When hexagonal Hf4InC2P (space group P-6m2) is calculated with r2SCAN meta-GGA, the reflectance at 450 nm is 41 %, the reflectance at 550 nm is 47 %, the reflectance at 633 nm is 50 % and the reflectance at 650 nm is 52 %.
We ran r2SCAN meta-GGA on tetragonal Ag2SeF6 (space group P4_2/mnm) and found that its r2SCAN gap without SOC is 3.01 eV.
When monoclinic Ta2V3P2 (space group C2/m) is calculated with r2SCAN meta-GGA, the average net Bader charge per Ta atom is 0.79 e, the average net Bader charge per V atom is 0.67 e and the average net Bader charge per P atom is -1.79 e.
We ran r2SCAN meta-GGA on hexagonal Ta4AuC2S (space group P-6m2) (remark: metallic, and in good metals electrons carry most of the heat) and found that its electronic thermal conductivity LσT at room temperature (Wiedemann–Franz) is 19 W/m-K, its Pugh ratio (K/G) is 2.00, its longitudinal acoustic velocity is 5.10 km s⁻¹, its transverse sound velocity is 2.80 km s⁻¹, its Debye-averaged speed of sound is 3.12 km s⁻¹, its T_D is 384 K and its κ_L,min is 1.0 W/m-K.
When La3Zn2Si4 (space group C2/m) is calculated with r2SCAN meta-GGA, the absorptive part of the interband relative permittivity at 3 eV is 13 and the absorptive part of the interband relative permittivity at 5 eV is 8.1.
When tetragonal MgAg5Zn4 (space group P4/mmm) is calculated with r2SCAN meta-GGA, the real part of the dielectric constant at a wavelength of 633 nm is -9.6 and the Im(ε) at 633 nm is 5.9.
We ran r2SCAN meta-GGA on NbPtSi (space group Pnma) and found that its elastic stiffness C11 is 326 GPa, its elastic stiffness C12 is 188 GPa, its elastic stiffness C13 is 152 GPa, its elastic stiffness C22 is 321 GPa, its elastic stiffness C23 is 185 GPa and its elastic stiffness C33 is 381 GPa.
When WMoCr (space group I4mm) is calculated with r2SCAN meta-GGA, the modulus of the W atomic spin moment with SO coupling is 0.23 μ_B, the modulus of the Mo atomic spin moment with SO coupling is 0.28 μ_B and the modulus of the Cr atomic spin moment with SO coupling is 0.63 μ_B.